First-principles data

## rearranged form of bare monoclinic HfO2(001), then modified (O replaced by 2 Cl: 2.8 per nm²), recoil ejection of HfCl from the surface, kick along the outward normal to the group HfCl as a whole with ligands that it shared with its neighbours, which has 5 Hf-O, 1 Hf-Cl and 1 Cl-Hf bonds to the surface and whose Hf lies 3.62 Å below the highest atom, 1.06 nm² cell at 0 K, one trajectory after a recoil of 25.31 eV, the departing fragment being the kicked atoms with any ligands that hung on them, less any that have broken away
r2SCAN molecular dynamics results
E_kin,n of the outgoing fragment at 97.28 fs: 8.65 eV
E_kin,n of the outgoing fragment at 116.19 fs: 7.17 eV
E_kin,n of the outgoing fragment at 136.16 fs: 6.89 eV
E_kin,n of the outgoing fragment at 160.57 fs: 4.01 eV
E_kin,n of the outgoing fragment at 185.43 fs: 3.63 eV
E_kin,n of the outgoing fragment at 217.41 fs: 3.28 eV